First-principles data

## BaPtV2O8 (C2/m)
r²SCAN results
density-of-states mass of the electrons: 3.40 mₑ
electron mass in the lightest direction: 1.11 mₑ
electron mass in the heaviest direction: 9.94 mₑ
electrons' distance to the next band at their edge: 0.47 eV
density-of-states mass of the holes: 6.26 mₑ
hole mass in the lightest direction: 1.17 mₑ

## 1T-ZrS2
r2SCAN+rVV10 results
density-of-states mass of the electrons: 2.12 mₑ
electron mass in the lightest direction: 0.55 mₑ
electron mass in the heaviest direction: 2.07 mₑ
electrons' distance to the next band at their edge: 2.35 eV
density-of-states mass of the holes: 2.90 mₑ
hole mass in the lightest direction: 0.34 mₑ

## Tl2MnTcCl6 (C2/m)
r2SCAN+rVV10 results
density-of-states mass of the electrons: 2.87 mₑ
electron mass in the lightest direction: 2.15 mₑ
electron mass in the heaviest direction: 10.53 mₑ
electrons' distance to the next band at their edge: 0.26 eV
density-of-states mass of the holes: 3.58 mₑ
hole mass in the lightest direction: 2.99 mₑ

## FeInN2 (Pna21)
r²SCAN results
density-of-states mass of the electrons: 0.69 mₑ
electron mass in the lightest direction: 0.63 mₑ
electron mass in the heaviest direction: 0.77 mₑ
electrons' distance to the next band at their edge: 0.73 eV
density-of-states mass of the holes: 1.10 mₑ
hole mass in the lightest direction: 0.78 mₑ